Computed values

Crystal & Space group & System & Functional & Remark & Result & experiment \\
\hline
monoclinic Ac₂BeO₄ (actinium beryllium oxide) & P2₁/c & - & DFT (r2SCAN) & - & theoretical energy band gap 4.59 eV & - \\
monoclinic ordered Mg₀.₂₅Cd₀.₅Zn₀.₂₅Sb & Pc & - & DFT (r2SCAN) & - & modulus of rigidity (G) 23 GPa; Young's modulus 59 GPa & - \\
cubic intermetallic Nb₁₂Sn₃Bi & Fm-3 & - & DFT (r2SCAN) & - & atomic volume 18.8 Å³ per atom & - \\
monoclinic HfZrO (hafnium zirconium oxide) & P2₁/c & - & DFT (r2SCAN) & - & atomic volume 15.6 Å³ per atom & - \\
rhombohedral AlCrO₃ (aluminum chromium oxide) & R3c & temperature: 600 & Boltzmann equation in r2SCAN+U & - & mean phonon Γ/ω at 600 K (r2SCAN+U BTE) 1.53 %; κ_C/(κ_P + κ_C) at T = 600 K (r2SCAN+U phonon BTE) 4.47 % & - \\
Sc2WO6 & P42/mnm & - & hybrid DFT (HSE06) & - & theoretical energy band gap 3.99 eV & - \\
hexagonal yttrium orthoaluminate (YAlO₃) & P6₃cm & - & DFT (r2SCAN) & - & ρ 4.66 g/cm3; energy relative to the most stable decomposition products 98 meV/atom; cohesive energy 6.79 eV/atom & YAlO3 (perovskite, Pnma): density = 5.35 g/cm³ (from unit-cell volume) \\
hexagonal barium nickelate (BaNiO₃) & P6₃cm & temperature: 300 & DFT (r2SCAN) & - & phonon thermal conductivity along the c axis at 300 K from r2SCAN Boltzmann transport calculations 38.74 W m⁻¹ K⁻¹ & - \\
orthorhombic intermetallic KAgAu & Cmcm & - & r2SCAN+rVV10 & - & net magnetization 0.00 μ_B/atom & - \\
rhombohedral Ag₂NiTeO₆ & R3 & temperature: 300 & hybrid DFT (HSE06) & - & c-axis lattice thermal conductivity at 300 K from the Boltzmann transport equation with HSE06 1.12 W m⁻¹ K⁻¹ & - \\
Lu3YO6 & R3 & - & hybrid DFT (HSE06) & - & E_form -3.64 eV/atom & - \\
Li4RuGa2 & R-3m & - & DFT (r2SCAN) & - & ρ 4.37 g/cm3; energy relative to the most stable decomposition products 32 meV/atom; cohesive energy 2.86 eV/atom; total DOS at the Fermi energy 0.34 per eV per atom & - \\
trigonal YIrH₆ (yttrium iridium hydride) & P3₂21 & - & DFT (r2SCAN) & - & atomic volume 8.4 Å³ per atom & - \\
zinc-blende cadmium oxide & - & temperature: 300 & DFT (r2SCAN) & without scattering by electrons & largest principal value of the r2SCAN BTE lattice thermal conductivity tensor at 300 K 15.72 W m⁻¹ K⁻¹; r2SCAN-BTE orientationally averaged lattice thermal conductivity at 300 K in the isotopically pure limit 16.28 W m⁻¹ K⁻¹; lattice contribution to the thermal conductivity along a at 300 K (Boltzmann transport, r2SCAN functional) 15.72 W m⁻¹ K⁻¹; κ_L along b at 300 K (r2SCAN, phonon BTE) 15.72 W m⁻¹ K⁻¹; phonon thermal conductivity along the c axis at 300 K from r2SCAN Boltzmann transport calculations 15.72 W m⁻¹ K⁻¹ & - \\
Be2AlPN4 & I-42m & - & hybrid DFT (HSE06) & - & atomic volume 8.3 Å³ per atom & - \\
tetragonal Si₂CS₂ & I-4m2 & temperature: 300 & r2SCAN+rVV10 & - & largest principal value of the r2SCAN BTE lattice thermal conductivity tensor at 300 K 143.39 W m⁻¹ K⁻¹; r2SCAN-BTE orientationally averaged lattice thermal conductivity at 300 K in the isotopically pure limit 104.06 W m⁻¹ K⁻¹; Γ_4ph/Γ_total of heat-carrying phonons at 300 K (r2SCAN, BTE) 6.0 %; phonon MFP at 50% of cumulative κ_L at 300 K from the Boltzmann transport equation with r2SCAN 160.8 nm; lattice contribution to the thermal conductivity along a at 300 K (Boltzmann transport, r2SCAN functional) 143.39 W m⁻¹ K⁻¹; κ_L along b at 300 K (r2SCAN, phonon BTE) 143.39 W m⁻¹ K⁻¹ & - \\